DFT results

1. Ni3Pt in P4/mmm: r²SCAN modulus of rigidity 92.0 GPa, Young's modulus 243 GPa, Poisson coefficient 0.32, density 12.9 g/cm^3, bulk modulus B 222 GPa, universal anisotropy index (5G_V/G$_R$ + K$_V$/K$_R$ − 6) 0.89
2. Co$_5$Si in Cmmm: r²SCAN net magnetization 1.37 μ_B/atom
3. Ba$_3$CuSn$_3$ in C2/m: r²SCAN mean Ba Bader volume 31.5 Å³, mean Cu Bader volume 25.0 Å³, mean Sn Bader volume 43.1 Å³
4. lithium monophosphide in P2$_1$2$_1$2$_1$: r²SCAN nearest-neighbour P–P distance 2.21 Å, shortest Li–P distance 2.56 Å
5. Rb$_4$SrCd$_3$F$_{12}$ in Im$\bar{3}$m: r²SCAN number of 4p electrons per rubidium atom in filled states 6.0, centre of gravity of the occupied Rb 4p states with respect to the top of the valence band -8.39 eV, number of 4d electrons per cadmium atom in filled states 9.9, centre of gravity of the occupied Cd 4d states with respect to the top of the valence band -5.11 eV, number of 2p electrons per fluorine atom in filled states 5.8, centre of gravity of the occupied F 2p states with respect to the top of the valence band -1.94 eV
6. PrNi$_9$In$_2$ in P4/mbm: r²SCAN Bader partial charge averaged over Pr sites 1.53 e, Bader partial charge averaged over Ni sites -0.26 e, Bader partial charge averaged over In sites 0.40 e
7. CsTlGe2F6 in C2/c: r²SCAN atomic volume 21.2 Å³ per atom
8. Hf$_6$RhBi$_2$ in P$\bar{6}$2m: r²SCAN plasma energy ħω_p 3.43 eV, RMS Fermi velocity 4.42 ×10⁵ m/s, ρ$_0$ × λ 18.6 ×10⁻¹⁶ Ω m², lowest Drude plasma frequency 1.84 eV, largest principal plasma frequency 5.35 eV, resistivity–mean free path product along the best axis 7.78 ×10⁻¹⁶ Ω m²
9. YCrWO$_6$ in P$\bar{3}$1c: r2SCAN + spin-orbit coupling Cr orbital moment for magnetization along the c axis -0.026 μB, W orbital moment for magnetization along the c axis -0.006 μB, m$_{orb}$(Cr) for M ∥ [1 $\bar{1}$ 0] -0.025 μB, m$_{orb}$(W) for M ∥ [1 $\bar{1}$ 0] -0.006 μB
10. HfNiP in Pnma: r²SCAN Im ε$_{inter}$ at ħω = 3 eV 13, Im ε$_{inter}$ at ħω = 5 eV 9.7
11. RaCeAgSe$_3$ in Cmcm: r2SCAN+rVV10 number of 4d electrons per silver atom in filled states 9.8, centre of gravity of the occupied Ag 4d states with respect to the top of the valence band -4.72 eV, number of 5d electrons per cerium atom in filled states 1.8, number of 4f electrons per cerium atom in filled states 1.3, centre of gravity of the occupied Ce 4f states with respect to the top of the valence band -0.22 eV, number of 4p electrons per selenium atom in filled states 4.9
12. GdAg2InO4 in P-3m1: r2SCAN shifted to the HSE06 gap calculated excess of the optical onset over the energy gap 1.25 eV, direct-transition absorption onset at α = 10 × 10⁴ cm⁻¹ 4.56 eV, direct absorption coefficient at 589 nm 0.0084 per μm, theoretical maximum power conversion efficiency of a 0.5 μm thick solar cell from direct absorption 2.5 %